Q: What does r2SCAN on r2SCAN+rVV10 geometries give for an N atom (in F2HN, which has no bond to the surface; bonded to H and 2 F; donating an H bond to N) of reacted NF3 (split into F2HN (with H from the slab, with no bond to the surface) and F (on Ti)) on (111) surface of TiN with a full NH overlayer where the next nitrogen layer would lie (surface coverage 1.08 nm⁻²) (remark: an idealized termination; other products may be lower; a charge-transfer final state, so the main line may lie higher)?
A: The Bader atomic charge q(N) in the core-hole final state, hole charge counted is -0.15 e and the ΔN_Bader of the adsorbate (core-hole state minus ground state, overestimates charge transfer) is 0.88.

Q: What does r2SCAN on r2SCAN+rVV10 geometries give for an N atom (bonded to 2 C and W, and to Si of the surface; one of 2 alike) of intact adsorbed W(NtBu)2(NMe2)2 on bare NiSi(010), in the setting Pnma, whose b is the shortest axis (coverage 0.44 per nm²) (remark: the thin slab distorts; the surface is metastable, as it has a lower form; partly dissociated, with a bond stretched by over 18%)?
A: The initial-state Bader charge of N (no core hole) is -1.50 e, the Bader atomic charge q(N) in the core-hole final state, hole charge counted is -1.33 e, the ΔN_Bader of the adsorbate (core-hole state minus ground state, overestimates charge transfer) is 0.58 and the range of initial-state N 1s core-level shifts among like atoms (max − min) is 0.14 eV.

Task: estimate the r2SCAN result for the complex formed by gallium-site scandium and lithium at an interstitial site in gallium mononitride (charge +1, atom: N with 1 Li at 1.90 Å, 3 Ga at 1.98 to 2.00 Å and 1 Sc at 2.08 Å, 1.9 Å from the defect).
Answer: ground-state partial charge on nitrogen from Bader analysis -1.72 e and Bader charge difference Δq of N (defective minus pristine crystal) -0.11 e

Q: What does r2SCAN on r2SCAN+rVV10 geometries give for an N atom (bonded to 3 H, and to Cu of the surface) of intact adsorbed NH3 on bare Cu(100) slab (surface coverage 0.99 nm⁻²)?
A: The initial-state Bader charge of N (no core hole) is -1.26 e, the Bader atomic charge q(N) in the core-hole final state, hole charge counted is -1.36 e and the ΔN_Bader of the adsorbate (core-hole state minus ground state, overestimates charge transfer) is 0.52.

Task: estimate the r2SCAN on r2SCAN+rVV10 geometries result for an N atom (bonded to 2 C and Si; one of 2 alike) of intact adsorbed SiH(NMe2)3 on clean GaAs(110) (surface coverage 0.74 nm⁻²).
Answer: initial-state Bader charge of N (no core hole) -1.59 e, Bader atomic charge q(N) in the core-hole final state, hole charge counted -1.34 e and ΔN_Bader of the adsorbate (core-hole state minus ground state, overestimates charge transfer) 0.13

Q: What does r2SCAN give for a vacancy of B next to interstitial H in h-BN (P63/mmc) (at the measured lattice, charge -2, atom: N with 1 H at 1.06 Å and 2 B at 1.40 to 1.41 Å, 1.1 Å from the defect)?
A: The ground-state partial charge on nitrogen from Bader analysis is -2.04 e and the Bader charge difference Δq of N (defective minus pristine crystal) is 0.18 e.

Q: What does r2SCAN give for an additional N atom in a-Ru70Ta30 (in one cell, at the most stable site, with nearby atoms Ru 2.03, Ta 2.06, Ta 2.07, Ta 2.17, Ru 2.24 Å away) (remark: a learned potential made the glass)?
A: The Bader effective charge of N is -1.44 e, the estimated nitrogen partial volume v_N is 4.0 Å3 and the greatest distance moved by a host atom (one of the tantalum atoms) is 0.69 Å.

Task: estimate the r2SCAN on r2SCAN+rVV10 geometries result for a surface N atom (bonded to 2 Si, and to Pt of the adsorbate; 0.1 Å below the adsorbate-free surface's top heavy atom) beside intact adsorbed Pt(MeCp)Me3 on bare β-Si3N4(0001) (coverage 0.67 per nm²) (remark: the surface is metastable, as it has a lower form; partly dissociated, with a bond stretched by over 18%; at best metastable, as a reacted form is lower).
Answer: initial-state Bader charge of N (no core hole) -2.06 e and Bader atomic charge q(N) in the core-hole final state, hole charge counted -1.60 e

Q: What does r2SCAN on r2SCAN+rVV10 geometries give for an N atom (bonded to 2 C and Zr, and to Al of the surface; one of 2 alike) of intact adsorbed Zr(NMe2)4 on bare Al(111) slab (surface coverage 0.91 nm⁻²)?
A: The initial-state Bader charge of N (no core hole) is -1.47 e, the Bader atomic charge q(N) in the core-hole final state, hole charge counted is -1.31 e and the ΔN_Bader of the adsorbate (core-hole state minus ground state, overestimates charge transfer) is 0.52.

Q: What does r2SCAN on r2SCAN+rVV10 geometries give for an N atom (in C4H13N2Si; bonded to 2 C and Si, and to Zn of the surface) of the adsorbed product of the step SiH(NMe2)3 → SiH(NMe2)2* + NMe2* on pristine (10-10)-oriented slab of wurtzite-phase ZnO (surface coverage 0.75 nm⁻²) (remark: the product may have lower forms)?
A: The initial-state Bader charge of N (no core hole) is -1.48 e, the Bader atomic charge q(N) in the core-hole final state, hole charge counted is -1.33 e and the ΔN_Bader of the adsorbate (core-hole state minus ground state, overestimates charge transfer) is 0.21.

Q: What does r2SCAN on r2SCAN+rVV10 geometries give for an N atom (in a molecule with no bond to the surface; bonded to H, C and Si; donating an H bond to O) of intact adsorbed SiH2(NHtBu)2 on hydroxylated α-Al2O3(0001) termination with 15.3 μ-OH/nm² (surface coverage 0.73 nm⁻²)?
A: The initial-state Bader charge of N (no core hole) is -1.67 e, the Bader atomic charge q(N) in the core-hole final state, hole charge counted is -1.44 e and the ΔN_Bader of the adsorbate (core-hole state minus ground state, overestimates charge transfer) is 0.08.

Task: estimate the r2SCAN on r2SCAN+rVV10 geometries result for an N atom (in C2H6N; bonded to 2 C, and to Si of the surface) of reacted Sn(NMe2)4 (split into C6H18FN3Sn (with F from the slab, with no bond to the surface) and C2H6N (on Si)) on 2×1-reconstructed Si(100) slab with both atoms of every dimer singly F-terminated (surface coverage 0.85 nm⁻²) (remark: other products may be lower).
Answer: initial-state Bader charge of N (no core hole) -1.54 e, Bader atomic charge q(N) in the core-hole final state, hole charge counted -1.35 e and ΔN_Bader of the adsorbate (core-hole state minus ground state, overestimates charge transfer) 0.23

Q: What does r2SCAN on r2SCAN+rVV10 geometries give for an N atom (bonded to 3 F, and to Hf of the surface) of intact adsorbed NF3 on bare monoclinic HfO2(-111) (coverage 0.76 per nm²) (remark: at best metastable, as a reacted form is lower)?
A: The initial-state Bader charge of N (no core hole) is 0.84 e.

Q: What does r2SCAN on r2SCAN+rVV10 geometries give for an N atom (in C4H12NSi; bonded to 2 C and Si) of reacted SiMe3(NMe2) (split into C4H12NSi (on C) and CH3 (on C)) on clean diamond(100) in the symmetric-dimer (2×1) structure (surface coverage 0.99 nm⁻²) (remark: other products may be lower)?
A: The initial-state Bader charge of N (no core hole) is -1.43 e, the Bader atomic charge q(N) in the core-hole final state, hole charge counted is -1.31 e and the ΔN_Bader of the adsorbate (core-hole state minus ground state, overestimates charge transfer) is 0.30.

Task: estimate the r2SCAN result for N at a vacancy trap on the Mo sublattice of molybdenum hemicarbide (Pbcn) (N adjacent to 5 Mo, with C of the host shifted off the regular lattice sites).
Answer: net Bader charge of nitrogen -1.44 e and volume of the N atom's Bader basin 10.4 Å3

Q: What does r2SCAN on r2SCAN+rVV10 geometries give for an N atom (bonded to 3 Si, and to Ti of the surface) of intact adsorbed trisilylamine on anatase TiO2(001) hydroxylated to 4.7 terminal OH groups/nm² (surface coverage 0.78 nm⁻²) (remark: the real surface's full reconstruction is left out)?
A: The initial-state Bader charge of N (no core hole) is -2.23 e, the Bader atomic charge q(N) in the core-hole final state, hole charge counted is -1.72 e and the ΔN_Bader of the adsorbate (core-hole state minus ground state, overestimates charge transfer) is 0.24.